Calculated properties

DFT (PBEsol) predicts that cubic In4SnTe4 [Pa-3] has a bulk modulus of 20 GPa.
hybrid DFT (HSE06) predicts that monoclinic GaAl2P3 [Cc] (uniaxial [100] strain of +2%, laterally clamped) has a computed bandgap of 2.3 eV.
LC-ωPBE gives triclinic C6H8Al2O4 [P-1] a computed direct gap E_g,dir of 9.782 eV.
rev-vdW-DF2 predicts that SnZnSSe [P3m1] (+1% biaxial strain in the (0001) plane) has a V/N of 26 Å³ per atom.
MN15-L predicts that hcp copper [P63/mmc] has a density of states within about 0.2 eV of the Fermi energy of 0.302 states/eV per atom and an average electron speed at the Fermi level of 10.57 10⁵ m/s.
DFT (r2SCAN) gives hexagonal copper(I) cyanide (CuCN) [P6mm] (ε_biax = +2.4% in the (11-20) plane, all other strains zero) (remark: doubtful) an E_strain of 16.56 meV atom⁻¹.
DFT (LDA) gives trigonal HfNb4Se7Te3 [P3m1] (remark: doubtful: it includes the strain energy of another functional's geometry) a heat of formation of -0.8 eV per atom.
RPA@r2SCAN predicts that TaAl2 [P6422] has a heat of formation of -0.1 eV per atom.
DFT (LDA) gives rhombohedral titanium diselenide (TiSe2) [R-3m] (biaxial ε_∥ = +2.4%, (0001) plane) an average electron speed at the Fermi level of 3.269 10⁵ m/s.
SevenNet-0 (machine-learned potential) gives tetragonal VMn3Pd12 [P4/mmm] a bulk modulus of 115 GPa.
DFT (PBEsol) predicts that cubic Ba2IrPtSe6 [Fm-3m] (at a pressure of 6 GPa) has a density of states within about 0.2 eV of the Fermi energy of 0.984 states/eV per atom.
hybrid DFT (HSE06) gives tetragonal Pt2Cu3Al5 [P4/mmm] ([110] axis strained uniaxially by +2.4%) a computed bandgap of 0.0 eV.